When VNi$_5$ (Cmmm) (+1.5% uniaxial deformation along [001]) is calculated with DFT-r2SCAN, the electronic DOS in a window of about ±0.2 eV centered on the Fermi energy is 1.039 states/eV per atom, the ΔE vs. the undeformed cell is 1.288 meV atom⁻¹ and the σ$_{uniaxial}$ (tensile > 0) is 2.692 GPa.
When MnCoTiSi2 (I-4m2) is calculated with HSE12s, the electronic DOS in a window of about ±0.2 eV centered on the Fermi energy is 0.220 states/eV per atom, the electron spin polarization in an energy window around E$_F$ is 18.87 % and the highest spin magnetic moment among all atomic sites is 3.609 μ_B.